When MoO2Cl2 adsorbed on a full inhibitor layer of butanethiol (bound by BuSH → C4H9S* + H*; 0.7 per nm²) on dried amorphous SiO2, with strained, exposed Si and 1.4 free OH per nm² (1.45 nm² cell) is calculated with rev-vdW-DF2//r2SCAN+rVV10 (remark: not checked against measurements; one patch of a glass that a learned potential made; the slab has a lower form), the energy change on adsorption of the intact molecule (negative if bound) is -0.53 eV.
When a Ga atom (neighbours O at 1.84, 1.86 and 1.87 Å; H at 1.59 Å; nearest metal Zn at 2.93 Å; 1.59 Å from the defect) at an O vacancy holding one H (charge -1; as H on metal; the missing O was bonded to 2 In, 1 Ga and 1 Zn; nearest metals Ga at 1.8 Å, Zn at 1.9 Å, In at 2.3 Å, In at 3.5 Å and In at 3.6 Å) in amorphous InGaZnO4 (cooled at 270 K/ps) is calculated with LAK ΔSCF on r2SCAN geometries (remark: not checked against measurements; a learned potential made the glass; metals trap two of the electrons, and in HSE06 such forms are almost never as stable as charge +1; includes a lasting rearrangement of the glass; without the cell's charged background, about 0.2 eV higher per unit of positive charge), the EB(Ga 2p) − ⟨EB(Ga 2p, defect-free film)⟩ is -0.11 eV.